We ran r2SCAN meta-GGA on FePdAl2 (#123) and found that its calculated density is 6.91 g/cm³, its cohesive energy is 4.57 eV/atom and its density of states at the Fermi level is 0.246 per eV per atom. We ran r2SCAN meta-GGA on Hf4Zr3N (#36) and found that its calculated density is 10.40 g/cm³, its signed distance to the hull of all other phases (positive above) is 25 meV atom⁻¹, its cohesive energy is 6.43 eV/atom and its density of states at the Fermi level is 0.57 per eV per atom. When LaHfSbO6 (#5) is calculated with r2SCAN+rVV10, the calculated density is 7.10 g/cm³, the signed distance to the hull of all other phases (positive above) is 46 meV atom⁻¹ and the cohesive energy is 6.42 eV/atom. We ran r2SCAN+rVV10 on PrZrCl7 (#12) and found that its calculated density is 3.14 g/cm³ and its signed distance to the hull of all other phases (positive above) is 44 meV atom⁻¹. We ran DFT (PBEsol) on Fe7Al8 (#123) and found that its calculated density is 5.50 g/cm³, its signed distance to the hull of all other phases (positive above) is 29 meV atom⁻¹ and its density of states at the Fermi level is 0.98 per eV per atom. When Co9Ge (R32) is calculated with r2SCAN meta-GGA, the calculated density is 8.95 g/cm³, the signed distance to the hull of all other phases (positive above) is 100 meV atom⁻¹, the cohesive energy is 4.56 eV/atom and the density of states at the Fermi level is 0.92 per eV per atom. When MgAlAsTe (#160) is calculated with r2SCAN+rVV10, the calculated density is 3.86 g/cm³ and the cohesive energy is 3.48 eV/atom. When BaAgSb (#187) is calculated with r2SCAN+rVV10, the calculated density is 6.46 g/cm³, the signed distance to the hull of all other phases (positive above) is 33 meV atom⁻¹ and the cohesive energy is 3.62 eV/atom.